Simulation summary

[DFT (PBEsol)] MoAl in P4/nmm: density of states within about 0.2 eV of the Fermi level = 0.492 states/eV per atom, mean Fermi velocity = 4.531 10⁵ m/s, shear modulus (Hill average) = 105.1 GPa, Young's modulus (Hill average) = 263.2 GPa, elastic constant C11 = 302.1 GPa, elastic constant C12 = 101.3 GPa
[r²SCAN+SOC] Ta2WRu2 in I4mm, on the lattice of Ta2WMo2: density of states within about 0.2 eV of the Fermi level = 1.196 states/eV per atom
[HISS] antiperovskite Sc3InN, -2.4% uniaxial strain along [110]: density of states within about 0.2 eV of the Fermi level = 0.406 states/eV per atom, energy relative to the unstrained cell = 7.721 meV/atom, uniaxial stress, positive in tension = -5.998 GPa
[LDA+SOC] CoCu4In in F-43m (remark: not the ground state): density of states within about 0.2 eV of the Fermi level = 0.722 states/eV per atom, largest spin moment on one atom = 0.836 μB, largest orbital moment on one atom, in size = 0.140 μB